Simulation summary

Q: What does r²SCAN+rVV10 give for initially bare Si(100), with buckled dimers (p(2×2)), after adsorbing 3.4 HF per nm² (1.18 nm² cell) (remark: this method missed its lab check on level shifts)?
A: The VBM position of the slab on the absolute vacuum scale is -5.95 eV and the conduction band minimum of the slab relative to vacuum is -4.61 eV.

Task: estimate the r²SCAN+rVV10 result for the etch step (*Ge)2SiCl2 + HCl(g) → (*Ge)SiCl3 + *GeH (HCl breaking the Si-Ge back bond; once the site has reacted with 1 Cl2) on Si₀.₅Ge₀.₅(100)-2×1 with one Cl saturating the dangling bond of each dimer atom (site: Si, initial bonds: Cl 2.03 Å, Cl 2.09 Å, Ge 2.37 Å, Ge 2.43 Å, bond broken: 2.37 Å, cell area: 1.22 nm²) (remark: includes the strain of a crowded layer; its k-points omit Γ, so the gap may be too wide; one random arrangement of the alloy).
Answer: energy of the highest occupied state of the initial slab, referenced to vacuum -6.29 eV and lowest unoccupied orbital energy of the initial slab on the absolute vacuum scale -4.82 eV

Q: What does r²SCAN+rVV10 give for a neutral Sn atom on Si's site in H-covered Si(001)-2×1 (2.36 nm² cell) (remark: its k-points omit Γ, so the gap may be too wide)?
A: The highest occupied level of the slab (with Sn in the fourth atomic layer (between the dimer rows), relative to vacuum) is -5.01 eV, the lowest unoccupied level of the slab (with Sn in the fourth atomic layer (between the dimer rows), relative to vacuum) is -3.65 eV, the highest occupied level of the slab (with Sn in the fourth atomic layer (under a dimer row), relative to vacuum) is -5.02 eV and the lowest unoccupied level of the slab (with Sn in the fourth atomic layer (under a dimer row), relative to vacuum) is -3.66 eV.

Task: estimate the HSE06//r²SCAN+rVV10 result for initially bare monoclinic HfO2(-111), after adsorbing 5.3 HF per nm² (1.31 nm² cell) (remark: a rebuilt layer, which a real surface needn't reach).
Answer: VBM position of the slab on the absolute vacuum scale -7.57 eV and conduction band minimum of the slab relative to vacuum -1.98 eV

Task: estimate the r²SCAN+rVV10 result for the etch step (*O)3Si(CH3) + H2O(g) → (*O)3Si(OH) + CH4(g) (H2O replacing CH3) on amorphous SiO2 with 4.1 Si-CH3 per nm² (at the Si that starts bonded to O at 1.62, O at 1.64, O at 1.67 and C at 1.85 Å, whose 1.85 Å bond breaks, 1.45 nm² cell) (remark: may include the release of crowding strain; one patch of a glass that a learned potential made; one site of one small amorphous model).
Answer: vacuum-referenced energy of the slab's highest occupied state after reaction and desorption of any volatile product -7.23 eV, E_LUMO − E_vac of the slab (after the step, any gaseous product desorbed) -1.11 eV and shift in the out-of-plane dipole per cell relative to the pre-step surface (positive toward vacuum, after reaction and loss of any volatile product) 0.02 e Å

Task: estimate the r²SCAN+rVV10 result for a full inhibitor layer of bis(dimethylamino)dimethylsilane (bound by SiMe2(NMe2)2 + H* → SiC4H12N* + C2H7N) on amorphous Ta₂O₅ with 4.7 OH per 100 Å² of surface (surface cell area 1.27 nm², 3.1 molecules nm⁻²) (remark: one patch of a glass that a learned potential made; the slab has a lower form).
Answer: highest occupied Kohn-Sham eigenvalue of the slab, measured from the vacuum level -4.62 eV and conduction band minimum of the slab relative to vacuum -2.38 eV

Task: estimate the r²SCAN+rVV10 result for the etch step (*C)3SiH + CH3(g) → (*C)3Si• + CH4(g) (CH3• taking H) on SiC (4H polytype, (0001) surface, each top Si singly H-terminated) (simulation cell of 0.98 nm²) (remark: on the hexagonally stacked one of this polytype's two terraces).
Answer: energy of the highest occupied state of the initial slab, referenced to vacuum -6.13 eV, lowest unoccupied orbital energy of the initial slab on the absolute vacuum scale -3.29 eV and change Δp in the outward component of the cell's electric dipole moment from the starting surface to the activated complex 0.05 e Å

Q: What does r²SCAN+rVV10 give for an inhibitor layer of butanoic acid (bound by nPrCOOH + OH* → C4H7O2* + H2O) on amorphous Al₂O₃ with 7.2 OH per 100 Å² of surface (surface cell area 1.11 nm², 0.9 molecules nm⁻²) (remark: one patch of a glass that a learned potential made; the slab has a lower form)?
A: The highest occupied Kohn-Sham eigenvalue of the slab, measured from the vacuum level is -6.07 eV and the conduction band minimum of the slab relative to vacuum is -1.47 eV.

Task: estimate the HSE06//r²SCAN+rVV10 result for initially clean anatase TiO₂(101) after adsorption of 1.7 HBr/nm² (surface area of 1.16 nm² per cell).
Answer: VBM position of the slab on the absolute vacuum scale -8.04 eV and conduction band minimum of the slab relative to vacuum -5.18 eV

Q: What does r²SCAN+rVV10 give for the etch step PF3(g) → F (on 1 In and 1 Zn) + PF2 (on 1 O) (PF3 breaking its P-F bond) on clean amorphous InGaZnO₄ surface (simulation cell of 1.16 nm²) (remark: one patch of a glass that a learned potential made)?
A: The energy of the highest occupied state of the initial slab, referenced to vacuum is -7.24 eV, the lowest unoccupied orbital energy of the initial slab on the absolute vacuum scale is -5.32 eV and the change Δp in the outward component of the cell's electric dipole moment from the starting surface to the activated complex is 0.06 e Å.

Q: What does r²SCAN+rVV10 give for the etch step (*Ge)2GeBr2 + HBr(g) → (*Ge)GeBr3 + *GeH (HBr breaking the Ge-Ge back bond; once the site has reacted with 1 Br2) on (100) germanium with a 2×1 dimer reconstruction and every dimer atom singly Br-terminated (simulation cell of 1.28 nm²) (remark: includes the strain of a crowded layer; its k-points omit Γ, so the gap may be too wide; one ligand starts as a bridge to another atom)?
A: The energy of the highest occupied state of the initial slab, referenced to vacuum is -5.96 eV and the lowest unoccupied orbital energy of the initial slab on the absolute vacuum scale is -4.90 eV.

Task: estimate the r²SCAN+rVV10 result for the etch step HCl(g) → Cl (on 1 Zn) + H (on 1 O) (HCl splitting its H-Cl bond, starting over Zn and O) on bare wurtzite ZnO(10-10) (1.34 nm² cell).
Answer: energy of the highest occupied state of the initial slab, referenced to vacuum -5.91 eV, lowest unoccupied orbital energy of the initial slab on the absolute vacuum scale -4.68 eV and shift in the cell's outward dipole moment in the adsorbed-product state, referenced to the surface before the step -0.40 e Å